Computed values

At the HSE12s level, V5Cr3 (110) in P4/mmm (8.2 Å film) shows a WF of 4.86 eV.
At the GGA-PBEsol level, CoNi4 (100) in C2/m (3.5 Å film) shows a total magnetic moment per atom of 0.91 μB per atom.
At the r²SCAN level, Co replacing Mn (Co_Mn) (site 1 of 2) in WMn2 in P63/mmc (4.17% Co) shows a DOS within ~0.4 eV of EF of 1.147 states/eV per atom.
According to AM05, Si replacing Al (Si_Al) (next to 3 Sb and 1 Se) in Al5Sb3Se3 in Pmm2 (10% Si) has a computed largest spacing between adjacent energy levels near the Fermi level of 0.847 eV and a computed E_gap (HOMO-LUMO) of 0.000 eV.
According to MACE-MPA-0 (machine-learned potential), Bi8S9O3 in P1 has a Debye temperature ΘD from the average sound velocity of 104.0 K.
According to r2SCAN+rVV10, ZrMo3C2N2 in C2/m has a DOS within ~0.4 eV of EF of 0.283 states/eV per atom.
At the r²SCAN level, Mn replacing Mg (Mn_Mg) (next to 10 Al and 2 Mg) in Mg3Al13 in Amm2 (1 in 6) shows an a-axis length of 8.059 Å, a b of 8.145 Å, a lattice constant c of 8.135 Å, an average distance from the impurity site to the 12 nearest atoms of 2.829 Å and a volume change per atom of -1.689 %.
At the GGA-PBEsol level, F substituting for O (4-fold site) in IrNi2AgO6 in R3 (1 in 24) (remark: doubtful) shows a substitution energy E_sub of -0.72 eV.